DFT results

formula  symmetry  theory  result
YZrNi₈B₂  P6/mmm  r2SCAN  interband ε2 (3 eV) 9.8; interband ε2 (5 eV) 7.4
Sr₂MgGa₃Sn₄  P4̄m2  r2SCAN  interband ε2 (0.5 eV) 42; interband ε2 (0.75 eV) 20; interband ε2 (1 eV) 18; interband ε2 (1.25 eV) 16; interband ε2 (1.5 eV) 18; interband ε2 (2 eV) 28
BaPt₃GeSb  Cmcm  r2SCAN  interband ε2 (0.5 eV) 19; interband ε2 (0.75 eV) 12; interband ε2 (1 eV) 9.4; interband ε2 (1.25 eV) 15; interband ε2 (1.5 eV) 16; interband ε2 (2 eV) 19
Co₄Pt₅  I4/mmm  r2SCAN  interband ε2 (3 eV) 12; interband ε2 (5 eV) 5.7
Y₄PdPt₃  Pm  r2SCAN  interband ε2 (3 eV) 13; interband ε2 (5 eV) 7.6
Mg2AgSn  P4/mmm  r2SCAN  interband ε2 (3 eV) 9.0; interband ε2 (5 eV) 2.3
La₈As₃Se₅  R3̄m  r2SCAN+rVV10  interband ε2 (0.5 eV) 6.1; interband ε2 (0.75 eV) 1.5; interband ε2 (1 eV) 0.67; interband ε2 (1.25 eV) 0.54; interband ε2 (1.5 eV) 0.56; interband ε2 (2 eV) 1.3
HfMnAl₂  Cmcm  r2SCAN  interband ε2 (0.5 eV) 27; interband ε2 (0.75 eV) 25; interband ε2 (1 eV) 28; interband ε2 (1.25 eV) 32; interband ε2 (1.5 eV) 31; interband ε2 (2 eV) 23
HfRhIrGa  I-4m2  r2SCAN  interband ε2 (3 eV) 18; interband ε2 (5 eV) 14
Rh₂IrPd  R3̄m  r2SCAN  interband ε2 (0.5 eV) 214; interband ε2 (0.75 eV) 153; interband ε2 (1 eV) 75; interband ε2 (1.25 eV) 49; interband ε2 (1.5 eV) 39; interband ε2 (2 eV) 30
Zr₂Rh₅Ir  Pbam  r2SCAN  interband ε2 (0.5 eV) 28; interband ε2 (0.75 eV) 35; interband ε2 (1 eV) 59; interband ε2 (1.25 eV) 48; interband ε2 (1.5 eV) 36; interband ε2 (2 eV) 21
LaCo₂P₂  P4/nmm  r2SCAN  interband ε2 (3 eV) 11; interband ε2 (5 eV) 9.6
RhAsO4  Cmmm  r2SCAN  interband ε2 (0.5 eV) 0.19; interband ε2 (0.75 eV) 0.12; interband ε2 (1 eV) 0.13; interband ε2 (1.25 eV) 0.19; interband ε2 (1.5 eV) 0.45; interband ε2 (2 eV) 0.72
La₂NiIr  P2₁/m  r2SCAN  interband ε2 (0.5 eV) 29; interband ε2 (0.75 eV) 26; interband ε2 (1 eV) 26; interband ε2 (1.25 eV) 31; interband ε2 (1.5 eV) 30; interband ε2 (2 eV) 25
Sr4HgTl3  I4/mmm  r2SCAN  interband ε2 (0.5 eV) 57; interband ε2 (0.75 eV) 34; interband ε2 (1 eV) 27; interband ε2 (1.25 eV) 21; interband ε2 (1.5 eV) 14; interband ε2 (2 eV) 6.2
ZnSnAs₂  R3m  r2SCAN+rVV10  interband ε2 (0.5 eV) 2.6; interband ε2 (0.75 eV) 2.5; interband ε2 (1 eV) 3.4; interband ε2 (1.25 eV) 5.9; interband ε2 (1.5 eV) 7.7; interband ε2 (2 eV) 8.0